Calculated properties

low-density a-InGaZnO<sub>4</sub> (ρ = 4.75 g/cm³), O atom (bonded to 1 In, 1 Ga and 1 Zn; 3.30 Å from the defect) at interstitial H (charge -1; as a hydroxyl; nearest metals Ga at 2.4 Å, Zn at 2.6 Å, In at 2.6 Å, Ga at 3.0 Å and Ga at 3.1 Å)
functional: HSE06 on r2SCAN geometries
remark: such values missed their lab check; a learned potential made the glass; metals trap two of the electrons, and in HSE06 such forms are almost never as stable as charge +1; includes a lasting rearrangement of the glass
¹⁷O C_Q: 3.69 MHz